Compound & Case & Theory & Remark & Result \\
\hline
Na$_{2}$Se(111) (Fm$\bar{3}$m) on top of KMgH$_{3}$(100) (Pm$\bar{3}$m) & - & r2SCAN+rVV10 & - & minimum atom–atom distance between film and substrate 2.16 Å \\
Si(100)–Ta$_{2}$Si interface, with interfacial Ba & - & r2SCAN with HSE06 band edges & this method failed its lab check & electron Schottky barrier 0.38 eV; hole Schottky barrier 0.74 eV \\
epitaxial SrZrO3 on Ge(001), with 0 added O atoms & - & r2SCAN with dielectric-dependent hybrid r2SCAN band edges & this method failed its lab check & valence-edge offset (barrier for holes) 3.77 eV; internal photoemission barrier 2.64 eV \\
Cu(001)–MgSiN$_{2}$(010) interface & - & r2SCAN+rVV10 & this method failed its lab check & interfacial work of separation 1.67 J/m²; work of adhesion W$_{ad}$ (at most 2γ_metal) 1.67 J/m²; Young–Dupré contact angle 100 degrees \\
Pm-3m FeCo(110) on Cmcm InPO4(112) & - & r2SCAN+rVV10 & this method failed a lab check: work of separation & interfacial work of separation 1.66 J/m² \\
Zr(0001) (P6$_{3}$/mmc) on top of Sr$_{2}$PdO$_{3}$(001) (Immm) & - & r2SCAN+rVV10 & - & minimum atom–atom distance between film and substrate 2.02 Å; interfacial dipole 1.72 eV \\
P42/mnm TiO2(100) on Pmn21 AgCu2PS4(010) & - & r2SCAN+rVV10 with HSE06 band edges & - & valence band offset of TiO$_{2}$ with respect to AgCu$_{2}$PS$_{4}$ -2.27 eV; conduction band offset of TiO$_{2}$ with respect to AgCu$_{2}$PS$_{4}$ -1.38 eV \\
Mg$_{3}$P$_{2}$(110) (Ia$\bar{3}$) with a WSi$_{2}$(001) (I4/mmm) overlayer & - & r2SCAN+rVV10 with HSE06 band edges & this method failed a lab check: a barrier's change between two metals on one substrate & electron Schottky barrier 0.78 eV; hole Schottky barrier 1.45 eV \\
P63/mmc PdTe(10-10) on R-3m RbTmS2(10-14) & - & r2SCAN+rVV10 & - & minimum atom–atom distance between film and substrate 3.43 Å; interfacial dipole 0.65 eV \\
GaAs(100)–ScRh interface & - & r2SCAN with HSE06 band edges & this method failed its lab check & electron Schottky barrier 0.59 eV; hole Schottky barrier 0.63 eV \\
α-Ga$_{2}$O$_{3}$(0001)–TiAl interface & - & r2SCAN with HSE06 band edges & this method failed its lab check & electron Schottky barrier 0.09 eV; hole Schottky barrier 4.54 eV \\
SrHfO$_{3}$(010) (Pnma) on top of Pt(100) (Fm$\bar{3}$m) & - & r2SCAN+rVV10 & an idealized interface; this method failed its lab check & inverse interface capacitance (electronic and ionic response) -0.1 m²/F; excess equivalent oxide thickness Δt$_{eq}$ with ions relaxed in the field 0.0 Å \\
In$_{0.5}$Al$_{0.5}$As/In$_{0.5}$Ga$_{0.5}$As(001) heterojunction with an interfacial N_As defect & 0.72×10¹⁴ cm⁻² & r2SCAN meta-GGA & - & impurity segregation energy (interface minus bulk In$_{0.5}$Ga$_{0.5}$As) -0.67 eV; impurity segregation energy (interface minus bulk In$_{0.5}$Al$_{0.5}$As) -0.01 eV; change in band lineup (In$_{0.5}$Al$_{0.5}$As minus In$_{0.5}$Ga$_{0.5}$As) 0.01 eV \\
LaOCl(001) (P4/nmm) with a TiO(20$\bar{1}$) (C2/m) overlayer & - & r2SCAN+rVV10 with HSE06 band edges & this method failed a lab check: a barrier's change between two metals on one substrate & electron Schottky barrier 0.54 eV; hole Schottky barrier 5.06 eV \\
Fe(110)–AlF$_{3}$(11$\bar{2}$0) interface & - & r2SCAN+rVV10 with HSE06 band edges & - & electron Schottky barrier 3.39 eV \\
P4/nmm LaOBr(001) on Fm-3m TiC(100) & - & r2SCAN+rVV10 & this method missed its lab check & total (electronic + ionic) dielectric constant of the film's bulk phase along the interface normal 11.1; bulk high-frequency dielectric constant of the film material along the film normal 4.27 \\
In(101) (I4/mmm) on top of Bi$_{2}$Te$_{3}$(0001) (R$\bar{3}$m) & - & r2SCAN+rVV10 & this method failed a lab check: work of separation & interfacial work of separation 0.43 J/m² \\
6H-SiC(000$\bar{1}$)–PdTe$_{2}$ interface & - & r2SCAN meta-GGA & - & interface energy per unit area 1.25 J/m² \\
Sc$_{2}$C(01$\bar{1}$1) (P$\bar{3}$m1) on top of TbNiSb(110) (F$\bar{4}$3m) & - & r2SCAN+rVV10 & this method failed a lab check: work of separation & interfacial work of separation 1.95 J/m² \\
Y$_{2}$SiO$_{5}$(10$\bar{1}$) (C2/c) on top of HgCdTe$_{2}$(001) (P$\bar{4}$m2) [zincblende (100)] & - & r2SCAN+rVV10 & - & interfacial work of separation 0.47 J/m²; minimum atom–atom distance between film and substrate 2.54 Å; interfacial dipole 0.23 eV \\
P4/mbm YB4(001) on Fd-3m Y2Ti2O7(100) & - & r2SCAN+rVV10 & this method failed a lab check: work of separation & interfacial work of separation 2.40 J/m² \\
GaN(0001)–YRh interface & - & r2SCAN meta-GGA & - & interface energy per unit area 1.03 J/m² \\
NbZn3 on 6H-SiC(0001) & - & r2SCAN meta-GGA & - & interface energy per unit area 1.75 J/m² \\
Zn$_{0.5625}$Cd$_{0.4375}$S/ZnSe heterostructure on GaAs(001) & - & HSE06 + SOC & - & conduction band offset of ZnSe with respect to Zn$_{0.5625}$Cd$_{0.4375}$S 0.299 eV; valence band offset of Zn$_{0.5625}$Cd$_{0.4375}$S with respect to ZnSe -0.577 eV; computed band gap E$_{g}$ of Zn$_{0.5625}$Cd$_{0.4375}$S 2.596 eV; computed band gap E$_{g}$ of ZnSe 2.318 eV \\